ordered LiIn0.5Al0.5Se2 [I-42m, No. 121] was studied in DFT (r2SCAN), where its formation energy from the elements equals -1.15 eV per atom.
W2IrPt [P4/mmm, No. 123] was studied in DFT (PBEsol), where its room-temperature resistivity equals 17.4 μΩ cm.
Within DFT (PBEsol), LuCo2B2 [Fddd, No. 70] is found to have a min. optical phonon freq. at Γ (imag. as negative) of 89.47 1/cm.
RbZnScBr6 [P312] was studied in hybrid DFT (HSE06) (remark: without LO-TO splitting), where its highest-frequency Γ mode without LO–TO splitting equals 264 1/cm.
Within SCAN, MgAgPtZn [F-43m, No. 216] is found to have a DOS near EF (about ±0.2 eV) of 0.291 states/eV per atom and a mean carrier speed at the Fermi energy of 11.05 10⁵ m/s.
Within DFT (r2SCAN), Sr2HfTe4 [Pbam, No. 55] (remark: doubtful) is found to have an ε∞ (isotropic average) of 7.823 and a directionally averaged long-wavelength refractive index of 2.797.
Within DFT (PBEsol), ZrCu2Ga [Fm-3m, No. 225] is found to have a DOS near EF (about ±0.2 eV) of 0.296 states/eV per atom, a mean carrier speed at the Fermi energy of 7.495 10⁵ m/s, a Voigt–Reuss–Hill shear modulus of 41.09 GPa, a VRH Young's modulus of 112.6 GPa, a directionally averaged bare plasma frequency of 5.443 eV and a ⟨ρλ⟩ (orientational average) of 12.19 10⁻¹⁶ Ω m².
Ni3AuSn2 [P6/mmm] was studied in DFT (PBEsol) (remark: without LO-TO splitting), where its highest-frequency Γ mode without LO–TO splitting equals 262 1/cm.